Computed values

DFT (r2SCAN) predicts that tetragonal CrAlSi in P4/nmm, No. 129 has a volume of 12.8 Å³/atom.